tetragonal Ba2MgF6 [I4/mmm], +0.75% (001) biaxial strain
functional: B1WC
calculated band gap: 8.70 eV